We ran r2SCAN on MgSr₅O₆ (space group #12) (remark: doubtful) and found that its hole eff. mass (directional harmonic avg.) is 0.925 m_e.

When PtRh₂V (space group #123) is calculated with r2SCAN, the ρλ product along [001] is 8.966 10⁻¹⁶ Ω m².

When VZrHf₂N₄ (space group #187) is calculated with PET-MAD-S 1.6 (machine-learned potential), the modulus of rigidity (Hill average) is 174.8 GPa, the Young's modulus (Voigt–Reuss–Hill average) is 426.9 GPa, the second-order elastic constant C11 is 500.4 GPa, the second-order elastic constant C12 is 137.2 GPa, the second-order elastic constant C13 is 110.5 GPa and the second-order elastic constant C33 is 579.9 GPa.

We ran BLYP on Zr2InAl (space group P4/mmm) and found that its density of states within about 0.2 eV of the Fermi energy is 0.760 states/eV per atom and its Fermi-surface average of vF is 3.823 10⁵ m/s.

When Mg2Ga2PN (space group Imma) is calculated with HSE06, the density of states within about 0.4 eV of the Fermi energy is 0.116 states/eV per atom.

We ran MS2 on ordered BeSe₀.₄Te₀.₆ (space group #119) and found that its heat of formation is -0.62 eV atom⁻¹.

When Ga₃B₄Sb₇ (space group #160) is calculated with PET-OMat-S (machine-learned potential) (remark: metallic, and in good metals electrons carry most of the heat; the lattice part leaves out scattering by electrons, so may be too high), the lowest optical-branch frequency at the BZ center (negative for an imaginary mode) is 25.44 cm⁻¹, the isotropic average of the lattice thermal conductivity tensor at 300 K is 8.222 W/mK, the lattice contribution to the thermal conductivity normal to the c axis at 300 K is 10.68 W/mK, the lattice thermal conductivity in the c direction at 300 K is 3.308 W/mK and the average κL at 300 K (isotopically pure) is 8.532 W/mK.

We ran r2SCAN on ordered W₀.₅Mo₀.₅Si₂ (space group #123) and found that its atomic volume is 13.4 A^3/atom.

We ran HSE12s on AgHf₃ (space group #123) (remark: doubtful) and found that its Fermi-surface average of vF is 2.939 10⁵ m/s.

When zinc-blende BeS (space group F-43m) is calculated with PET-MAD-S 1.6 (machine-learned potential), the longitudinal acoustic velocity (polycrystalline average) is 8.838 km/s, the shear sound speed (polycrystalline) is 5.322 km/s and the Debye characteristic temperature from elastic data is 719.6 K.

When Pd₂Hf₃ (space group #139) is calculated with BLYP, the density of states within about 0.4 eV of the Fermi energy is 0.859 states/eV per atom.

When ordered Ta₀.₇₅Nb₀.₂₅ (space group #225) is calculated with PBEsol, the calculated energy band gap is 0.00 eV.